Calculated properties

When trigonal Zn2AgAu2Sr in No. 164 is calculated with HSEsol, the calculated electronic band gap is 0.00 eV.
We ran N12 on tetragonal InRh2Fe in No. 123 (uniaxial strain ∥ [100]: -3%) and found that its magnetization M is 1.03 μB per atom.
We ran DFT (PBEsol) on AuSnBi in F-43m and found that its average volume per atom is 26.5 Å³ per atom.
We ran r2SCAN meta-GGA on chalcostibite CuSbS2 ([100] axis strained by +3.6%, remaining dimensions unchanged) and found that its min. optical phonon freq. at Γ (imag. as negative) is 33.32 1/cm.
When triclinic W2O2I5Br3 in No. 1 is calculated with r2SCAN meta-GGA (remark: doubtful: it includes the strain energy of another functional's geometry), the heat of formation is -0.92 eV/atom.
When orthorhombic GaVTa in No. 74 ((100)-plane biaxial strain: -0.5%) is calculated with r2SCAN meta-GGA, the maximum first-shell V–neighbour separation r_max is 2.525 angstrom and the out-of-plane strain ε⊥ for the (100) orientation is 0.439 %.
We ran vdW-DF3-opt2 on tetragonal NbCsNa2O4 in No. 121 ((001)-plane biaxial strain: -1%) (remark: without LO-TO splitting) and found that its highest phonon wavenumber at q = 0 (without LO–TO splitting) is 792 1/cm.
We ran HSE06 hybrid DFT on Ti2ReB2 in P4/mbm and found that its heat of formation is -0.97 eV/atom.
When elpasolite Cs2LiLaCl6 in Fm-3m is calculated with evGW@r2SCAN, the calculated lowest direct bandgap is 8.617 eV.
We ran DD-RSH-CAM on trigonal Sr2H3Br in No. 164 and found that its calculated lowest direct bandgap is 3.959 eV.
When hexagonal Cu2Pt3Sr in No. 191 is calculated with HSE06 hybrid DFT (remark: without LO-TO splitting), the highest phonon wavenumber at q = 0 (without LO–TO splitting) is 249 1/cm.
We ran PET-OMat-S (machine-learned potential) on tetragonal Pb5CuY in No. 123 and found that its average volume per atom is 28.2 Å³ per atom.
We ran DFT-LDA on tetragonal Ag3Ni2Rh in No. 123 (cell parameters taken from RhNi2Zn3) and found that its magnetization M is 0.12 μB per atom.
When orthorhombic GaInSe2 in No. 31 (cell parameters taken from InGaS2) is calculated with DFT (PBEsol), the average distance from each atom to its closest neighbor is 2.488 angstrom and the mean bond length between the Se site and its 3 nearest neighbours is 2.545 angstrom.
We ran DFT (PBEsol) on tetragonal AgYLaNa in No. 99 and found that its average volume per atom is 28.6 Å³ per atom.
When monoclinic Li2BaSiTe3Se in No. 8 is calculated with rev-vdW-DF2, the average volume per atom is 30.2 Å³ per atom.